Simulation summary

Task: estimate the r²SCAN result for BaCuF4 (#140).
Answer: site magnetic moment (max.) 0.76 μ_B, saturation magnetic polarisation Js 0.00 T and energy by which FM order is favored over the best competing order -1 meV per magnetic atom

Q: What does r²SCAN give for AcVO3 (Pm-3m)?
A: The volume per atom is 12.4 Å3/atom.

Q: What does HSEsol give for Ca7CrSe16Sn4 (#12)?
A: The net magnetic moment μ is 0.09 Bohr magnetons per atom.

Task: estimate the HSE06 result for Ba2TiS4 (Pnma).
Answer: calculated direct band gap 2.98 eV and calculated band gap in the presence of spin-orbit coupling 2.98 eV

Task: estimate the r²SCAN result for Ruddlesden–Popper Sr3Ti2O7 (I4/mmm).
Answer: E_form -3.40 eV atom⁻¹

Task: estimate the HSE06 result for GeS4Zn2 (#121).
Answer: calculated direct band gap 3.60 eV, calculated band gap in the presence of spin-orbit coupling 3.58 eV, mass per unit volume 3.63 g/cm^3 and ΔE vs. competing phases 17 meV per atom

Task: estimate the HSE06 result for lead diphosphate (#2).
Answer: high-frequency dielectric constant ε∞ 3.36, frequency of the lowest-lying optic mode at the zone centre 23 cm-1 and wavenumber of the highest vibrational mode at the Brillouin zone center with TO–LO splitting 1203 cm-1

Q: What does PBEsol give for SbTi6Zn (#187)?
A: The net magnetic moment μ is 0.00 Bohr magnetons per atom.

Q: What does r2SCAN+U+rVV10 give for Ba16HgI48Mn7 (#2)?
A: The volume per atom is 40.0 Å3/atom.

Task: estimate the r2SCAN+rVV10 result for Vac_Te^0 in AgTe2Y (#113) (in the tellurium-rich limit).
Answer: E_form 3.09 eV

Q: What does HSE06 give for Ag8F28Ga4Mg3Mo (#6)?
A: The calculated direct band gap is 1.06 eV.

Task: estimate the r²SCAN result for Lu7Nb8VC16 (P-1).
Answer: net magnetic moment μ 0.00 Bohr magnetons per atom

Task: estimate the BEEF-vdW, on RPBE's structures result for the (211) surface of Nb3Al2N (P4132) (slab: large).
Answer: energy of adsorption Ead of hydrogen at the BEEF-vdW level -0.95 eV

Q: What does HSE06 give for GeO8Ti3 (#10)?
A: The calculated direct band gap is 3.20 eV.

Task: estimate the r²SCAN result for LaN4Sr (#5).
Answer: surface energy of the most stable facet and termination in the N-rich limit 0.39 J m⁻² and work function of the most stable termination of the lowest-energy surface in the N-rich limit 3.17 eV

Task: estimate the r²SCAN result for a (1 0 -2) slab of Bi3Li3O10Si2 (#7).
Answer: E_surf 0.66 J m⁻²

Task: estimate the RPBE result for a (1 1 0) slab of B2GeMo5 (#140) (slab: large).
Answer: energy of oxygen adsorption with the revised Perdew–Burke–Ernzerhof (RPBE) functional -1.544 eV

Q: What does RPBE give for a (01-12) slab of As6Re4Se3 (#160)?
A: The energy of hydrogen adsorption with the revised Perdew–Burke–Ernzerhof (RPBE) functional is -0.22 eV.

Task: estimate the r²SCAN result for Bi4CaO8 (#2).
Answer: K0 71 GPa

Task: estimate the r2SCAN+U result for a (11-20) slab of dimolybdenum trioxide (#167) (on: cation).
Answer: ΔE_ads(CO) at a metal/metalloid cation site -1.31 eV

Task: estimate the r²SCAN result for Ta2Mn (I4/mmm).
Answer: volume per atom 15.5 Å3/atom

Task: estimate the vdW-DF3-opt2 result for Se2Sn3Te (#164).
Answer: mass per unit volume 6.18 g/cm^3, ΔE vs. competing phases 6 meV per atom and density of states at the Fermi energy 0.01 per eV per atom

Q: What does r²SCAN give for Ag2CdO4 (I41/amd)?
A: The mass per unit volume is 6.47 g/cm^3, the ΔE vs. competing phases is 117 meV per atom and the E_coh per atom is 2.95 eV atom⁻¹.

Q: What does r²SCAN give for a (1 1 2) slab of Al2Ir (#62)?
A: The E_surf is 1.78 J m⁻².